First-principles data

hexagonal WN in P-6m2, (11-20) facet, 7.2 Å film by DFT-PBE => E_surf 1.78 J m⁻²
Cd3ZnS3Se in Ima2, Vac_S^{0} (site 2 of 2), 32-atom cell by DFT-HSE06 => calculated largest gap near EF 2.166 eV, calculated occupied-unoccupied gap 2.166 eV
LaOI in P4/nmm, H_i^{0}, 24-atom cell, from the pure elements by PET-OMat-S+D3(BJ) (machine-learned potential) => formation energy 1.75 eV
Al2NP in R3m, (11-20) surface, 10.3 Å film by MACE-MPA-0 (machine-learned potential) => E_surf 0.54 J m⁻²
ordered Ge0.5Si2.5N4 in Pm, Vac_Si^{0} (site 2 of 5), 28-atom cell, from the pure elements by DFT-PBEsol (remark: doubtful: it includes the strain energy of another functional's geometry) => formation energy 11.72 eV
Mg2CdZnO4 in P4mm, (110) surface, 4.4 Å film by DFT-PBEsol => electron affinity 3.54 eV
Zn5S2Se2Te in R3m by DFT-PBE => enthalpy of formation -0.66 eV per atom
Ge, (111) facet, 13.3 Å film, hydrogen-capped by DFT-r2SCAN => electron affinity 4.08 eV